* NaCrCl4 (C2/c): HSE06 sizes of the largest moments within atomic spheres (Cr) 2.74 μB
* SrCoGe (Pnma): r²SCAN hole mass (along a) 2.6 m_e, hole mass (along b) 3.4 m_e, hole mass (along c) 3.7 m_e
* ScHfNiIr (F$\bar{4}$3m): r²SCAN reflectance (450 nm) 34 %, reflectance (550 nm) 36 %, reflectance (633 nm) 44 %, reflectance (650 nm) 45 %
* Sc6PdAl3 (P21/m): r²SCAN energy of formation -0.46 eV/atom
* CsK2LiCl4 (Cmcm): r2SCAN+rVV10 computed band gap 5.70 eV
* YRhIr$_{2}$B$_{2}$ (Cmmm): r²SCAN unscreened plasma energy of free electrons 4.58 eV, least unscreened plasma energy over polarisations 3.03 eV, sunlight absorbed by an opaque piece 42 %, daylight through a 10 nm film 25 %, mean interband ε2 from 800 to 2500 nm 28
* Mg$_{2}$CrV$_{3}$S$_{8}$ (R$\bar{3}$m): r²SCAN electron density of states mass 3.6 m_e, effective density of conduction states at 300 K 1.7e+20 per cm³, distance to the next conduction band of its spin 0.00 eV, distance to the conduction bottom of the other spin 0.60 eV, hole mass 3.1 m_e, hole density of states mass 5.2 m_e
* La$_{2}$Mn$_{2}$Ge$_{2}$N (C2/m): r²SCAN electrons per atom (filled shells, Ge 4s) 1.4, band centre from the Fermi level (filled shells, Ge 4s) -8.66 eV, electrons per atom (filled shells, Ge 4p) 3.1, band centre from the Fermi level (filled shells, Ge 4p) -2.43 eV, electrons per atom (filled shells, N 2p) 4.1, band centre from the Fermi level (filled shells, N 2p) -3.96 eV
* NaU$_{3}$O$_{5}$S$_{3}$ (P$\bar{6}$2m): r²SCAN nearest neighbours (U–O) 2.08 Å, nearest neighbours (U–S) 2.60 Å, nearest neighbours (Na–S) 2.76 Å
* CoIr$_{2}$Ge$_{4}$ (C2/m): r²SCAN volume 16.3 Å³/atom
* ScCo$_{5}$Al$_{4}$ (P4/mmm): r²SCAN mean Bader basin volume (Sc) 9.9 Å³, mean Bader basin volume (Co) 17.9 Å³, mean Bader basin volume (Al) 5.5 Å³
* Ba2Zn2GeSi (P-6m2): r²SCAN wavelength (dip in reflectance) 460 nm, reflectance (dip in reflectance) 34 %